crystal, symmetry, functional, ΔH_mix from the Im-3m end members Nb and Ag [meV/atom]
NbAg, Pm-3m, DFT (PBEsol), 499.2
Nb3Ag, Fm-3m, RPA@r2SCAN, 265.9